Simulation summary

Within r2SCANh, MoTe (space group P213) is found to have a calculated E_gap of 0.84 eV.

hexagonal OZr3 (space group P63/mcm) was studied in DFT (r2SCAN), where its calculated E_gap equals 0.00 eV.

trigonal Cl3Cu3I3Tm (space group P-31m) was studied in hybrid DFT (HSE06) (remark: 4f levels left out), where its calculated E_gap equals 2.99 eV.

hexagonal Ga5NO6 (space group P63mc) was studied in hybrid DFT (HSE06), where its calculated E_gap equals 3.85 eV.

Within hybrid DFT (HSE06), cubic AlLiRuSi (space group F-43m) is found to have a calculated E_gap of 0.00 eV.

triclinic CuF8Nb (space group P-1) was studied in hybrid DFT (HSE06), where its calculated E_gap equals 2.92 eV.

trigonal AgBaCuTe2 (space group P3m1) was studied in HSE06+D3, where its calculated E_gap equals 1.77 eV.

Cd2In2Se5 (space group Pm) was studied in r2SCAN+rVV10, where its calculated E_gap equals 0.83 eV.

Within hybrid DFT (HSE06), triclinic CdGe2O5 (space group P-1) is found to have a calculated E_gap of 3.61 eV.

Within r2SCAN+rVV10, HgBeTe2 (space group I-42d) is found to have a calculated E_gap of 1.45 eV.

Pb3HfO8 (space group P2/c) was studied in hybrid DFT (HSE06), where its calculated E_gap equals 1.47 eV.

C2O5F2 (space group P41212) was studied in r2SCAN+rVV10, where its calculated E_gap equals 5.35 eV.

orthorhombic CoIr2Mo (space group Cmcm) was studied in DFT (r2SCAN), where its calculated E_gap equals 0.00 eV.

Within hybrid DFT (HSE06), monoclinic HfN8Si5 (space group C2/m) is found to have a calculated E_gap of 3.47 eV.

Within DD-r2SCANH with spin-orbit coupling, triclinic Al2Ba2GeLi2Mg2N8Si (space group P1) is found to have a calculated E_gap of 4.35 eV.

Within DFT (r2SCAN), Sr3MoO6 (space group P1) is found to have a calculated E_gap of 2.65 eV.